Simulation summary

DFT-r2SCAN predicts that V3Mo3Al2C4 (space group P3m1) (keeping the Ta3Mo3Al2C4 lattice) has a density of states N(E) averaged over approximately EF ± 0.4 eV of 0.720 states/eV per atom.
DFT-r2SCAN gives In3NAs2 (space group P3m1) (keeping the In3NP2 lattice) a density of states N(E) averaged over approximately EF ± 0.4 eV of 0.075 states/eV per atom.
PBEsol+SOC predicts that tetragonal CoFe has a density of states N(E) averaged over approximately EF ± 0.4 eV of 1.646 states/eV per atom, a maximum spin magnetic moment on a single atom of 2.310 μ_B and a maximum magnitude of the site-projected orbital moment of 0.087 μ_B. In the lab, Fe0.5Co0.5 (B2, Pm-3m) shows an ordered moment of 3 μB (for Fe, ordered alloy, approximate value, polarised neutron diffraction).
mBEEF gives L10 PtPd (space group P4/mmm) a density of states N(E) averaged over approximately EF ± 0.4 eV of 1.095 states/eV per atom.
DFT-HSE06 gives In7N3As3Sb (space group Imm2) (uniaxial ε_[001] = -2.4%, ε⊥ = 0) a density of states N(E) averaged over approximately EF ± 0.4 eV of 0.077 states/eV per atom, a strain-induced change in total energy of 3.891 meV atom⁻¹ and a uniaxial stress (tension positive) of -2.187 GPa.
N12 predicts that Ti3V3C2N4 (space group P3m1) has a density of states N(E) averaged over approximately EF ± 0.4 eV of 0.483 states/eV per atom.
DFT-r2SCAN gives Ta3MoRu4Au4 (space group Imm2) a density of states N(E) averaged over approximately EF ± 0.4 eV of 0.549 states/eV per atom and a max. Γ phonon freq. (computed cell) of 228.1 cm⁻¹.
HSE12 gives ordered Zr0.5Ti0.5 (space group P-3m1) (superlattice with 2/2 periodicity) a density of states N(E) averaged over approximately EF ± 0.4 eV of 0.572 states/eV per atom.
HSEsol gives TaNb2Au6Al3 (space group Cmmm) a density of states N(E) averaged over approximately EF ± 0.4 eV of 0.383 states/eV per atom.
DFT (LDA) predicts that ordered Sr0.5Ca0.5PdAu4 (space group Imm2) has a density of states N(E) averaged over approximately EF ± 0.4 eV of 0.278 states/eV per atom.
DFT-r2SCAN predicts that InZr2N3 (space group C2/m) has a density of states N(E) averaged over approximately EF ± 0.4 eV of 0.206 states/eV per atom and a max. Γ phonon freq. (computed cell) of 549.6 cm⁻¹.
SCAN predicts that rock-salt titanium monocarbide has a density of states N(E) averaged over approximately EF ± 0.4 eV of 0.136 states/eV per atom.
HISS predicts that alpha-titanium aluminum carbide 312 has a density of states N(E) averaged over approximately EF ± 0.4 eV of 0.216 states/eV per atom.
DFT-HSE06 gives Ca2YLuCo4Ge4 (space group C2/m) a density of states N(E) averaged over approximately EF ± 0.4 eV of 0.556 states/eV per atom.
DFT-r2SCAN predicts that hcp Ru (space group P63/mmc) has a density of states N(E) averaged over approximately EF ± 0.4 eV of 0.798 states/eV per atom, a VRH shear modulus G of 205.3 GPa, a modulus of elasticity (Hill average) of 512.8 GPa, an elastic tensor component C11 of 607.0 GPa, an elastic tensor component C12 of 200.7 GPa and an elastic tensor component C13 of 194.2 GPa. As measured, it has a shear modulus of 173 GPa (hcp, 298 K, annealed), a Young's modulus of 414 GPa (annealed), a C11 of 563 GPa (hcp, 300 K), a C12 of 187.8 GPa (hcp, single crystal, 298 K, adiabatic) and a C13 of 168.2 GPa (hcp).
rSCAN gives YAgZn (space group P-6m2) a density of states N(E) averaged over approximately EF ± 0.4 eV of 0.689 states/eV per atom.
DFT-r2SCAN gives ordered ZrTe0.5Se0.5 (space group Imma) a density of states N(E) averaged over approximately EF ± 0.4 eV of 0.580 states/eV per atom, a max. Γ phonon freq. (computed cell) of 215.9 cm⁻¹ and an enthalpy of mixing ΔH_mix from the P4/nmm end members ZrSe and ZrTe of 16.66 meV atom⁻¹.
HISS gives Nb3CuAg (space group I4mm) a density of states N(E) averaged over approximately EF ± 0.4 eV of 0.447 states/eV per atom and an enthalpy of mixing ΔH_mix from the I4/mmm end members Nb3Cu2 and Nb3Ag2 of 7.059 meV atom⁻¹.
DFT-r2SCAN gives ZrScPd4Zn6 (space group I4mm) a density of states N(E) averaged over approximately EF ± 0.4 eV of 0.506 states/eV per atom, a max. Γ phonon freq. (computed cell) of 229.0 cm⁻¹ and an enthalpy of mixing ΔH_mix from the P4mm end members ScPd2Zn3 and ZrPd2Zn3 of 9.624 meV atom⁻¹.
DFT-PBEsol predicts that Y6BiO12 (space group R-3) (-4.5% biaxial strain in the (11-20) plane, other dimensions held) has a density of states N(E) averaged over approximately EF ± 0.4 eV of 0.489 states/eV per atom, a strain-induced change in total energy of 66.00 meV atom⁻¹ and an average in-plane stress (tensile positive) of -18.92 GPa.
DFT-PBEsol gives YLu3Zr2P6 (space group Amm2) (biaxially strained by +0.75% in the (010) plane) a density of states N(E) averaged over approximately EF ± 0.4 eV of 0.267 states/eV per atom, a strain-induced change in total energy of 2.047 meV atom⁻¹ and an average in-plane stress (tensile positive) of 2.163 GPa.
r2SCAN+rVV10 gives YSc2Rh3Ni6 (space group C2/m) a density of states N(E) averaged over approximately EF ± 0.4 eV of 0.744 states/eV per atom, a spin polarization near the Fermi level of -38.05 %, a maximum spin magnetic moment on a single atom of 0.580 μ_B and an enthalpy of mixing ΔH_mix from the P4/mmm end members ScRhNi2 and YRhNi2 of 7.274 meV atom⁻¹.
DFT-HSE06 predicts that Ba5In (space group P4/mmm) has a density of states N(E) averaged over approximately EF ± 0.4 eV of 1.226 states/eV per atom and a max. Γ phonon freq. (computed cell) of 91.20 cm⁻¹.
revTPSS gives AlSnSeS (space group Ima2) a density of states N(E) averaged over approximately EF ± 0.4 eV of 0.298 states/eV per atom.
BEEF-vdW predicts that Hf3TaPd2Si4 (space group Cm) has a density of states N(E) averaged over approximately EF ± 0.4 eV of 0.486 states/eV per atom and an enthalpy of mixing ΔH_mix from the Immm end members Hf2PdSi2 and Ta2PdSi2 of -5.474 meV atom⁻¹.
MGGAC predicts that Ir2Co5NiGe4 (space group Fmm2) has a density of states N(E) averaged over approximately EF ± 0.4 eV of 0.436 states/eV per atom, a spin polarization near the Fermi level of -49.86 % and a maximum spin magnetic moment on a single atom of 1.590 μ_B.
rev-vdW-DF2 predicts that La4Pd2Zn3Ag3 (space group Fmm2) has a density of states N(E) averaged over approximately EF ± 0.4 eV of 0.744 states/eV per atom.
DFT-HSE06 gives ZrNbAl2Ga2 (space group Imm2) a density of states N(E) averaged over approximately EF ± 0.4 eV of 0.325 states/eV per atom, a VRH shear modulus G of 92.48 GPa, a modulus of elasticity (Hill average) of 226.4 GPa, a max. Γ phonon freq. (computed cell) of 469.9 cm⁻¹, an enthalpy of mixing ΔH_mix from the F-43m end members ZrNbAl4 and ZrNbGa4 of -34.00 meV atom⁻¹ and a ν_VRH of 0.224.
r2SCAN+rVV10 gives RhNiMg2 (space group P4/mmm) a density of states N(E) averaged over approximately EF ± 0.4 eV of 0.437 states/eV per atom.
DFT-HSE06 predicts that Ti8Ni2AgPd (space group I4/mmm) has a density of states N(E) averaged over approximately EF ± 0.4 eV of 0.502 states/eV per atom and an enthalpy of mixing ΔH_mix from the P4/mmm end members Ti4NiPd and Ti4NiAg of 5.972 meV atom⁻¹.
DFT-HSE06 gives ordered CaHf0.5Zr0.5Sb1.5P0.5 (space group Pm) a density of states N(E) averaged over approximately EF ± 0.4 eV of 0.163 states/eV per atom and an enthalpy of mixing ΔH_mix from the P2/m end members Ca2HfZrSb4 and Ca2HfZrP4 of 36.50 meV atom⁻¹.
HISS+SOC gives TiMo3Si2C6 (space group P3m1) a density of states N(E) averaged over approximately EF ± 0.4 eV of 0.277 states/eV per atom.